DFT results

With GGA-PBEsol, we obtain for iridium atoms randomly occupying tungsten lattice sites in W (Im-3m) (concentration of 12.0 per 100 host sites) a typical nearest-neighbor distance d(Ir–Ir) of 2.85 angstrom, a typical interatomic distance from iridium to the closest tungsten atom of 2.66 angstrom and a typical nearest-neighbor distance d(W–W) of 2.67 angstrom.

Calculations on [Cr(SO4)(H2O)5]⁺(aq) + SO4²⁻(aq) ⇌ [Cr(SO4)2(H2O)4]⁻(aq) + H2O (ligand, in any protonation state: sulfate) with ωB97M-V/SMD//B3LYP-D4 with no outer waters (remark: this method missed its lab check; the method's mean absolute error on like measurements is 9.3 log units) yield a log10 of the association constant at 25 °C of 14.2 and a standard Gibbs free energy of reaction at 25 °C of -81.2 kJ mol⁻¹.

Calculations on the reaction 1/2 N2(g) → N(surface) on Ru(10-10) surface carrying 6.5 adsorbed nitrogen atoms per nm², with no termination before adsorption (0.92 nm² supercell) with r2SCAN+rVV10 (remark: this method missed its lab check; r2SCAN+rVV10's magnetism here may be an artefact) yield an average reaction energy from zero to this coverage of -0.73 eV and an average reaction energy from 4.4 per nm² to this coverage of -0.52 eV.

With r²SCAN, we obtain for an O atom (bonded to 2 In, 1 Ga and 1 Zn; to 1 In, 1 Ga and 1 Zn without the defect; 3.78 Å from the defect) at an O vacancy holding one H (charge -1; as H on metal; the missing O was bonded to 1 In and 2 Ga; nearest metals In at 1.7 Å, Ga at 1.9 Å, Ga at 1.9 Å, Ga at 3.2 Å and Ga at 3.6 Å) in amorphous In-Ga-Zn oxide (In:Ga:Zn = 1:4:1) (remark: such values missed their lab check; a learned potential made the glass; metals trap two of the electrons, and in HSE06 such forms are almost never as stable as charge +1) a ¹⁷O C_Q of -3.02 MHz and a quadrupole asymmetry parameter η of 0.65.

With HSE06 on r2SCAN geometries, we obtain for GaP (F-43m) with Se on 3.12% of the P sites (7.7×10²⁰ cm⁻³) (periodic array of neutral dopants, at the undoped r2SCAN lattice, no spin-orbit coupling) (remark: this method missed its lab check) a computed doping-induced band gap change between the host-like band edges of -0.038 eV.

With r2SCAN+rVV10, we obtain for one He atom in non-crystalline Y2O3 (at one cell's bottleneck, in a ring of 3 Y and 3 O atoms, centred 1.77 Å from the nearest atom of the undisturbed glass, closest contact He to O 2.06 Å) (remark: a learned potential made the glass; bonds of the glass change; counted from a lower form of the glass) a hop length d over the migration barrier of 4.5 angstrom, a largest net host-atom displacement for the hop across the barrier of 0.2 angstrom, a ΔE‡ for that one hop from the shallower to the deeper site (coarser settings) of 1.15 eV and an energy barrier for that single jump from its lower-energy side at coarser settings of 1.38 eV.

With r²SCAN, we obtain for the Ca–Ge complex (Ca_Zr–Ge_Zr) in monoclinic O2Zr (P2_1/c) (lowest-energy configuration for each charge state) (remark: not checked against measurements) a charge-state -2 relaxation volume, Fermi level pinned to the valence band edge of 6.6 Å^3, a relaxation volume ΔV_rel of the -2 charge state, Fermi energy at the conduction band edge of 6.3 Å^3, a linear strain dependence of the formation energy under in-plane biaxial tension on (001), defect charge -2, Fermi level pinned at the valence band edge of -19 meV/% and a ∂E_form/∂ε for [100] uniaxial loading with free lateral relaxation, tensile strain positive, charge -2, Fermi energy at the VBM of -112 meV/%.

With optB88-vdW//rev-vdW-DF2, we obtain for the SiCl2CH3 adsorbate on a Si/Ti-terminated (131) slab of C54-type TiSi2 (bulk axes a < b < c) (remark: the same calculation in rev-vdW-DF2 missed its lab check; some starts fell apart, so it may be short-lived) a reaction energy of formation from gaseous CH4, SiH4, HCl and H2 of -3.51 eV.

Calculations on the band of the symmetric Si-C stretch of CH3 bonded to Si (mixed with the symmetric Si-O stretch of O bonded to two Si; one mode per cell) at the reacting site before the step O-SiMe3* + ZrCp(NMe2)3 → O-Zr(C5H5)(NMe2)2* + SiMe3(NMe2) (earlier: SiMe3(NMe2) binds at O-H and loses NMe2 as HNMe2) on α-cristobalite SiO2(101) surface with 4.9 single silanol groups per nm² (1.6 nm² surface cell) with r2SCAN+rVV10 yield an avg. bond length (stretching bonds) of 1.860 angstrom and a Cartesian force constant of the bonded pair projected onto the bond axis of 15.3 eV/Å².

Calculations on F on O's site next to P on Si's site in ZrSiO4 (I41/amd) (charge 0, atom: O with 1 P at 1.57 Å and 2 Zr at 2.24 to 2.27 Å, 1.6 Å from the defect) with r2SCAN ΔSCF (remark: such values missed their lab check) yield an O 1s binding energy shift with respect to the pristine bulk of 0.60 eV, an O 1s BE shift due to initial-state effects, relative to the perfect lattice of 0.72 eV and a final-state contribution to the O 1s core-level shift relative to the perfect crystal of -0.12 eV.

With PBEsol on HSE06 geometries, we obtain for the Sc–Ti complex (Sc_Hf–Ti_Hf) in ordered Hf0.5Zr0.5O2 (Pc) (polar orthorhombic phase, Hf and Zr in alternate (001) planes, charge 0, spin 1/2, about C1 symmetry, nucleus: Zr with 7 O at 2.03 to 2.26 Å, 3.16 Å from the atom with the most spin) (remark: hardly checked against measurements for such a metal; a lower, rearranged state exists; the isotropic part lacks core polarization) a Zr-91 spin-dipolar hyperfine constant A_dip (A∥ = A_iso + 2A_dip) of -0.47 MHz.

With PBEsol on rescaled r2SCAN geometries, we obtain for a free-standing (100) nanofilm (thickness 1.73 nm) of AsNb (I4_1md) (10-atomic-layer film with current flowing along [001] at 300 K) (remark: not checked against measurements; functionals differ widely on its moments; very sensitive to the Fermi level) a ballistic conductance per unit width of 2.48 G₀/nm, a conductance per unit cross-section in the ballistic limit of 0.112 ×10¹⁵ S/m², a ratio of ballistic conductance per cross-sectional area to that of the bulk of 5.03 and a conductivity ratio σ/σ_bulk assuming equal, constant relaxation times of 3.45.

With rev-vdW-DF2, we obtain for Cr_W in free-standing monolayer Janus 2H-WSSe a stable charge state at midgap Fermi level of 0.00 e.

Calculations on the reaction Si3H8* → SiH3SiH2SiH2* + H* on Co/Si-terminated CoSi(100) precovered with 3.4 CH2CHCH2 per nm² (1.17 nm² cell) with r2SCAN+rVV10//rev-vdW-DF2 (remark: the same calculation in rev-vdW-DF2 missed its lab check on clean surfaces' barriers; the layer rearranges into a higher form than its reference, and a lower one may exist; the slab's lower magnetic state isn't used) yield an activation energy of the reverse reaction from the separately adsorbed products of 0.14 eV and an E_TS − E(gas-phase reactant) of -1.99 eV.

With r²SCAN, we obtain for interstitial Be diffusion in NNb2 (P-31m) (remark: not checked against measurements) an in-plane migration barrier, (001) plane of 2.11 eV, an activation energy for migration in three dimensions of 3.00 eV and a solution energy at the highest saddle point, relative to bulk Be of 4.10 eV.

Calculations on the gas-phase reaction Al(CH3CH(CH3)O)(CH3)2 + Si(OH)3(Si(OH)3) → Al(CH3CH(CH3)O)(Si(OH)3)(CH3) + Si(OH)3(CH3) (second reactant: a molecular model of an oxygen vacancy, which is an Si-Si bond; surface modeled: silica) with transition-state theory with Eckart tunneling on PBE0-D3(BJ)//ωB97X-D3(BJ) (remark: not checked against measurements; the pair has a much lower bound form, so the molecule may stay on the site instead; another of the model's groups binds in the highest saddle, which may lie too low; a lower saddle may exist; overstated, as the saddle lies below the reactants) yield a base-10 logarithm of the limiting high-pressure rate constant k_∞ in cm³ molecule⁻¹ s⁻¹ at 100 °C of -20.1, a base-10 logarithm of the limiting high-pressure rate constant k_∞ in cm³ molecule⁻¹ s⁻¹ at 200 °C of -19.8, a base-10 logarithm of the limiting high-pressure rate constant k_∞ in cm³ molecule⁻¹ s⁻¹ at 300 °C of -19.7 and a base-10 logarithm of the limiting high-pressure rate constant k_∞ in cm³ molecule⁻¹ s⁻¹ at 400 °C of -19.5.

With TASK, we obtain for interstitial B near the interface of SiO2 on Si3N4 (1.1 Å into the amorphous Si3N4 from interface 2, bonded to 1 N + 2 O at charge +3, bonded to 1 N + 1 O + 1 Si at charge -1) (remark: one site in one model; includes a wider rearrangement of the stack; not converged with the cell's size; the same calculation in HSE06 missed its lab check) a (+1/-1) charge transition level above the VBM of amorphous Si3N4 of 1.49 eV.

Calculations on a free-standing (110) nanofilm (thickness 1.21 nm) of Rh (Fm-3m) (9-atomic-layer slab, ordered F adsorption on the top side at a coverage of 9.8 × 10¹⁴ atoms/cm², conduction along [001] at 300 K) with RPBE on rescaled r2SCAN geometries (remark: not checked against measurements; functionals differ widely on its moments) yield a ballistic Landauer conductance per unit width at μ − E_F = -0.2 eV of 16.1 G₀/nm, a ballistic Landauer conductance per unit width at μ − E_F = -0.1 eV of 17.2 G₀/nm, a ballistic Landauer conductance per unit width at μ − E_F = +0.1 eV of 16.2 G₀/nm and a ballistic Landauer conductance per unit width at μ − E_F = +0.2 eV of 18.5 G₀/nm.

Calculations on the gas-phase oxidative addition WCp2 + H2S → WHCp2(SH) with transition-state theory with Eckart tunneling on ωB97M-V//ωB97X-D3(BJ) (remark: this method missed its lab check on rates; part of the path wasn't followed, so the barrier may be higher; needs a change of spin, so may be far slower; may be far slower at low pressure; a path in another spin may be far faster; strong spin-orbit coupling is left out) yield a log₁₀ k_∞ at 100 °C (triplet PES, k_∞ in cm³ molec⁻¹ s⁻¹) of -18.7, a log₁₀ k_∞ at 200 °C (triplet PES, k_∞ in cm³ molec⁻¹ s⁻¹) of -17.5, a log₁₀ k_∞ at 300 °C (triplet PES, k_∞ in cm³ molec⁻¹ s⁻¹) of -16.7 and a log₁₀ k_∞ at 400 °C (triplet PES, k_∞ in cm³ molec⁻¹ s⁻¹) of -16.0.

Calculations on the C–Mg complex (C_O–Mg_Al) in corundum (Al2O3) (charge -1, spin 1, about C1 symmetry, nucleus: O with 4 Al at 1.85 to 1.97 Å, 2.69 Å from the atom with the most spin) with DD-PBE0 on HSE06 geometries yield a ¹⁷O isotropic hyperfine coupling constant of -14.9 MHz, an anisotropic part b of the ¹⁷O hyperfine interaction (A∥ = a_iso + 2b) of -3.31 MHz, a ¹⁷O quadrupolar coupling constant C_Q of 2.20 MHz and a spin density integrated over the atom's Voronoi cell of 0.042 electrons.

Calculations on a Zn atom (neighbours O at 1.88, 1.96 and 2.02 Å; H at 1.68 Å; nearest metal Zn at 2.72 Å; 1.68 Å from the defect) at an O vacancy holding two H (charge +2; as one H on metal and a hydroxyl; the missing O was bonded to 1 In and 3 Zn; nearest metals Zn at 1.7 Å, In at 1.9 Å, Zn at 2.2 Å, Zn at 2.7 Å and In at 3.3 Å) in indium zinc oxide (amorphous, 1 In per 2 Zn) with HSE06 on r2SCAN geometries (remark: such values missed their lab check; a learned potential made the glass) yield a nuclear quadrupole coupling constant C_Q of ⁶⁷Zn of -24.2 MHz and a quadrupole asymmetry parameter η of 0.41.

Calculations on the etch step *Ni + *I → NiI(g) (the Ni is an adatom, and takes I from the terrace) on Ni(111) with 1.2 I per nm² on its terrace (0.83 nm² cell) with r2SCAN+rVV10 yield a ΔZPE of the barrier of -0.01 eV.

With rev-vdW-DF2, we obtain for the band of the antisymmetric Ti-N stretch of N bonded to Hf and five Ti (one mode per cell) at the reacting site after the step HfCl4 → HfCl3* + Cl* on bare TiN(100) (1.2 nm² cell) (remark: not checked against measurements; the product may have lower forms) an absolute IR intensity A per cell (E-field perpendicular to the surface) of 0.0 km/mol.

With r²SCAN, we obtain for AlNTi2 (P6_3/mmc) (MAX phase, uniaxial tension along [0001], all other stress components relaxed) a volumetric strain at a tensile strain of 1% of 0.6 %, a volumetric strain at a tensile strain of 2.5% of 1.4 %, a volumetric strain at a tensile strain of 5% of 3.1 %, a volumetric strain at a tensile strain of 7.5% of 4.8 %, a volumetric strain at a tensile strain of 10% of 6.7 % and a volumetric strain at a tensile strain of 12.5% of 8.7 %.

With r2SCAN on HSE06 geometries, we obtain for Ca on Al's site next to Ga on Al's site in wurtzite AlN (P63mc) (charge 0, spin 1/2, about C1 symmetry, nucleus: N with 4 Al at 1.86 to 1.91 Å, 2.79 Å from the atom with the most spin) (remark: in a test radical the isotropic part was over 25% off the all-electron value) a ¹⁴N Fermi contact hyperfine constant of 4.56 MHz and a ¹⁴N anisotropic hyperfine constant b (A∥ = a + 2b) of 3.38 MHz.

Calculations on the reaction [CH3][N]1[Si]2[N]([CH3])[C]12[CH3]* → cyclo[C(CH3)N(CH3)SiN(CH3)]* on Ni/Si-terminated NiSi(010) (axes b < a < c) with rev-vdW-DF2 (remark: further bonds break past the saddle) yield a silicon-carbon distance in the activated complex (bond being broken) of 2.57 angstrom, a transition-state imaginary-mode wavenumber with immobile slab atoms, sign dropped of 84 cm-1, a net QTAIM charge on the adsorbate in the transition state of 0.28 e and a zero-point energy contribution to the forward activation barrier of -0.02 eV.

With rev-vdW-DF2, we obtain for parallel CdI2-type ZnCl2-on-PtS2 bilayer in AbC AbC registry (site letters run upward, cations lowercase and anions uppercase, layers constrained to equal in-plane lattice constants) (remark: not checked against measurements) an interlayer distance between facing atomic planes of 3.007 angstrom, a potential step ΔV (upper minus lower vacuum) of 211.1 mV, an interlayer shear mode frequency in the rigid-layer approximation of 18.2 cm-1 and a rigid-layer breathing mode frequency of 31.7 cm-1.

With PBEsol on rescaled r2SCAN geometries, we obtain for a free-standing (11-20) nanofilm (thickness 0.65 nm) of MoP (P-6m2) (4-atomic-layer slab, ordered N adsorption on the top side at a coverage of 5.6 × 10¹⁴ atoms/cm², conduction along [0001] at 300 K) (remark: not checked against measurements; functionals differ widely on its moments) a ballistic conductance per unit width of 5.34 G₀/nm, a conductance per unit cross-section in the ballistic limit of 0.644 ×10¹⁵ S/m², a ratio of ballistic conductance per cross-sectional area to that of the bulk of 0.849, a conductivity ratio σ/σ_bulk assuming equal, constant relaxation times of 0.289, a percentage of ballistic conductance carried by majority-spin electrons of 44 % and a ballistic conductance relative to the clean film along the same crystal direction of 0.966.

With HSE06 (partly with r2SCAN force constants) + T-matrix, we obtain for H substituting for As (H_As) in AsIn (charge state 0, optimized geometry with off-center H, similar to an interstitial-vacancy complex) (remark: not checked against measurements; from a small supercell, whose images affect the defect strongly) a lowest phonon resonance frequency (sharp or broad resonance) in the scattering phase shifts of 1.2 THz.

With r2SCAN+rVV10 on rescaled r2SCAN geometries, we obtain for carbon trapped by the nitrogen vacancy in NTa2 (P-31m) (the lowest of the inequivalent N sites, C coordinated by 6 Ta, vacancy formation included, C supplied by CH4 releasing H2, removed N to the pure element) (remark: not checked against measurements) a dissolution energy neglecting zero-point vibrations of 2.12 eV and a solution energy with zero-point vibrational energy (ZPVE) evaluated at the r2SCAN level of 1.58 eV.

With r2SCAN on r2SCAN+rVV10 geometries, we obtain for a Cl atom (in Cl2Si; bonded to Si) of the adsorbed product of the step SiCl3* → SiCl2* + Cl* (earlier: Si2Cl6 dissociates at its bond to SiCl3; SiCl3 = trichlorosilyl) on clean m-HfO2(-111) (surface coverage 0.76 nm⁻²) (remark: the product may have lower forms) a ground-state QTAIM charge of Cl of -0.72 e, a QTAIM charge of Cl in the presence of the core hole, including the hole's charge of 0.04 e and a Bader electrons gained by the adsorbate upon core-hole creation (overestimates the charge transfer) of 0.22.

Calculations on an S atom (in F2S, which has no bond to the surface; bonded to 2 F; accepting an H bond from O) of reacted SF4 (split into F2S (with no bond to the surface) and 2 × F (on Si)) on dimerized Si(100) (2×1) fully covered by OH/H pairs, one per dimer, with the OH groups in line along one side of the row (surface coverage 0.85 nm⁻²) with PBEsol ΔSCF on r2SCAN+rVV10 geometries (remark: its lab check passed, but had no case like this; the surface is metastable, as it has a lower form; other products may be lower; less sure, as electrons probably drifted into a level that the hole pulls down; a charge-transfer final state, so the main line may lie higher) yield a S 2p3/2 binding energy (referenced to the vacuum level of the adsorbate-free surface, calibrated to one measured line) of 170.21 eV.